Calculated properties

HSE06-D3(BJ)//r2SCAN+rVV10 run on amorphous HfO2 with 6.7 F per nm², reaction Hf* + F* + HNMe2(g) → Hf(NMe2)* + HF(g) at a top Hf atom (originally bonded to 5 F and 1 O), 1.19 nm² cell (remark: not checked against measurements; one patch of a glass that a learned potential made; the surface is metastable, as it has a lower form) finished: reaction energy of the ligand's uptake = 0.65 eV
r2SCAN+rVV10//rev-vdW-DF2 run on Ti(CH3)2Cp adsorbed on N/Ti-terminated TiN(100) (remark: the same calculation in rev-vdW-DF2 missed its lab check) finished: formation energy (against Ti(s), CH4(g) and H2(g)) = 5.01 eV
DFT (r2SCAN) run on gallium phosphide in F-43m, 90° partial dislocation of Shockley type, Burgers vector 1/6⟨112⟩, line along ⟨110⟩, glide plane (111), core structure: glide set, with the single-period reconstruction, dipole array with cores 19 Å apart (remark: this method missed its lab check; the cell has little or no gap, so it may not be converged) finished: core energy above that of the lowest structure in r2SCAN (mean of the Ga and P cores) = 0.051 eV/Å
r2SCAN+rVV10 run on W-substituted orthorhombic Pca2_1 HfO2 (W on 6.25% of cation sites) compensated by vacancies on 3.12% of cation sites, zero external stress, single Hf29W2O64 SQS cell, concerted ferroelectric switching via tetragonal geometry (remark: this method missed its lab check; the tetragonal structure is distorted; real films switch at far lower fields) finished: intrinsic coercive field from the path's steepest slope (forward) = 13.7 MV/cm, intrinsic coercive field from the path's steepest slope (backward) = 14.2 MV/cm
RPBE on rescaled PBEsol geometries run on tungsten disilicide, step running along the [1-11] direction on the (110) facet, C11b structure, unreconstructed, one layer high, from the vicinal (2 1 -1) surface with terraces 5.9 Å wide, third lowest-energy edge termination in PBEsol at midway chemical potentials, whose least coordinated atom is W with 5 neighbours, with 1 fewer Si atom per period than the crystal and its terraces would have (remark: the same calculation in r2SCAN+rVV10 missed its lab check) finished: step formation energy per period (chemical potentials midway between the pure elements' limits) = 1647 meV, step formation energy per length (chemical potentials midway between the pure elements' limits) = 360.8 meV/Å, step formation energy per period (W-rich, at pure W's chemical potential) = 1415 meV, step formation energy per period (Si-rich, at pure Si's chemical potential) = 1878 meV
rev-vdW-DF2 run on a 3-atom Cu cluster on bare monoclinic ZrO2(-111), lowest form found, unreacted with the surface (remark: the same calculation in r2SCAN+rVV10 missed its lab check) finished: binding energy per atom against isolated adatoms (positive if bound) = 0.88 eV, energy to detach one atom as an isolated adatom = 0.84 eV, energy per atom relative to the bulk metal = 1.47 eV, binding energy per atom against free atoms (positive if bound) = 2.13 eV
DFT (r2SCAN) run on R3m-phase InGaZnO4 doped on the Ga site at W/(W + Ga) = 11.1 at.% (1.4×10²¹ W atoms/cm³), Ga/Zn layer-ordered crystal, periodic neutral dopants on C_s sites, pristine r2SCAN cell, no SOC (remark: not checked against measurements; another form is close in energy, and other methods may prefer it) finished: Fermi level above the conduction band edge (undoped host with as many electrons in jellium) = 1.344 eV
scalar-relativistic r2SCAN run on free pair of neutral cadmium and hafnium atoms, lowest-energy electronic solution found, classical scattering integral over the repulsive part of the pair potential, energy as E_CM (remark: not checked against measurements) finished: momentum-transfer cross section (at 100 eV) = 5.26 Å², momentum-transfer cross section (at 300 eV) = 3.39 Å², momentum-transfer cross section (at 1000 eV) = 1.98 Å², momentum-transfer cross section (at 3000 eV) = 1.12 Å²